## orthorhombic Cd2Hg2SSeTe2 [Cmm2, #35]
DFT (LDA) results
elastic Debye temperature: 155.5 K

## orthorhombic In3Ga2AlAs6 [C222, #21]
PET-OMAD-S (machine-learned potential) results
elastic Debye temperature: 266.2 K

## monoclinic MgWSe4 [P2/c, #13]
DFT-PBEsol results
elastic Debye temperature: 200.4 K

## triclinic Sc3AuO6 [P-1, #2]
DFT-PBEsol results
elastic Debye temperature: 518.5 K

## orthorhombic Hg2TiSe2S2 [Fmm2, #42]
DFT-PBEsol results
elastic Debye temperature: 148.2 K
hole mass (harmonic mean over directions): 0.537 m_e

## triclinic CaPtSe6 [P-1, #2]
DFT-PBEsol results
elastic Debye temperature: 180.9 K

## monoclinic TiSiTa2C4 [P2/m, #10]
DFT-PBEsol results
elastic Debye temperature: 643.9 K

## Zr2CuSn [P4/mmm]
HSE12s results
elastic Debye temperature: 285.4 K

## LaSi2NbO8 [I-4]
DFT-PBEsol results
elastic Debye temperature: 503.9 K

## trigonal MgInP [P3m1, #156]
DFT-PBEsol results
elastic Debye temperature: 280.3 K

## tetragonal IrGe2 [I4/mcm, #140]
PET-OMat-S (machine-learned potential) results
elastic Debye temperature: 280.4 K

## Sr5Se4Te [I4/m]
DFT-PBEsol results
elastic Debye temperature: 252.7 K

## trigonal LaPtSb [P3m1, #156]
DFT-HSE06 results
elastic Debye temperature: 218.7 K

## monoclinic YNbO4 (yttrium niobate) [P2/c, #13]
PET-OMat-S (machine-learned potential) results
elastic Debye temperature: 485.7 K

## PdCuAl2 [P4/mmm]
DFT-HSE06 results
elastic Debye temperature: 395.3 K

## orthorhombic TaW2MoAs4 [Pmm2, #25]
DFT-PBEsol results
elastic Debye temperature: 400.7 K